[LDA] Pb3Si4Ge7 (R3m): DOS near E_F (about ±0.4 eV) = 0.130 states/eV per atom
[LDA (VWN)] Ta2NiAl3 (P6_3/mmc): DOS near E_F (about ±0.4 eV) = 0.460 states/eV per atom
[r2SCAN-L] Pt5S3Se5Te2 (P3m1), (0001) biaxial strain, ε = -1%: DOS near E_F (about ±0.4 eV) = 0.239 states/eV per atom
[HSE06] BaYZn4 (C2/m): DOS near E_F (about ±0.4 eV) = 0.577 states/eV per atom